DFT results

r2SCAN + SOC gives Ca₂FeAgN (space group P4/mmm, tetragonal) an orbital moments (spins along a, Fe) of 0.025 μB.

r2SCAN + SOC gives La2Co2In (space group Immm) an orbital moments (spins along [1 −0.26 0], Co) of 0.081 μB.